Si_3≡C• defect near the interface of SiO$_{2}$ on the polar faces of 4H-SiC, 0.8 Å into the 4H-SiC from interface 2, the C face, (000-1), of 4H-SiC against SiO2, total charge 0, reaction: among the atoms of C• + HCl, a step that breaks Cl-H and forms Si-Cl and O-H by r2SCAN (remark: one path at one site in one model; not checked against measurements) → reaction energy (final less initial state) 1.30 eV
an N dangling bond (backed by three Ga) near the interface of Si3N4 on the polar faces of GaN, 0.8 Å into the GaN from interface 2, the N face, (000-1), of GaN against Si3N4, total charge +1, reaction: N-H + H on an anion → bare N + H2 by HSE06 (remark: one path at one site in one model; the end was held apart, and is no minimum; a lower spin state wasn't relaxed; not checked against measurements) → reaction energy (final less initial state) 5.76 eV
normal Ge-Ge bond near the interface between nitrided GeO$_{2}$ and Ge(001), 1.1 Å into the Ge from interface 2, total charge 0, reaction: among the atoms of Ge-Ge + H2O, a step that breaks Ge-Ge and O-H and forms Ge-H and Ge-H by r2SCAN (remark: one path at one site in one model; not checked against measurements) → reaction energy (final less initial state) 0.92 eV
regular As-As bond near the Al$_{2}$O$_{3}$/As-terminated In$_{0.5}$Ga$_{0.5}$As(001) interface, 1.2 Å into the In0.5Ga0.5As from interface 1, the upper As-terminated (001) face of In0.5Ga0.5As against Al2O3, total charge 0, reaction: among the atoms of As-As + H2, a step that breaks As-As and H-H and forms As-H and As-H by RPBE (remark: one path at one site in one model; not checked against measurements) → reaction energy (final less initial state) 0.41 eV